At the DD-PBE0 on HSE06 geometries level, the (Ge(In)–Mg(In)) defect complex in bixbyite In2O3 [Ia-3] (charge +1, spin 1/2, on the In site with 6 O at a mean 2.18 Å and the In site with 6 O at a mean 2.19 Å, about C1 symmetry, nucleus: In with 6 O at 2.11 to 2.29 Å, 2.29 Å from the atom with the most spin) (remark: a lower, rearranged state exists) shows a NQCC of ¹¹⁵In of 180 MHz and a site spin magnetisation (Voronoi-cell integration) of -0.005 electrons.
At the r2SCAN on HSE06 geometries level, the (Be(Ga)–In(Ga)) defect complex in monoclinic Ga2O3 (charge +1, spin 1, on the Ga site with 4 O at a mean 1.84 Å and the Ga site with 6 O at a mean 2.00 Å, about C1 symmetry, nucleus: In with 6 O at 2.06 to 2.26 Å, part of the defect, 2.26 Å from the atom with the most spin) shows a NQCC of ¹¹⁵In of 207 MHz and a site spin magnetisation (Voronoi-cell integration) of -0.004 electrons.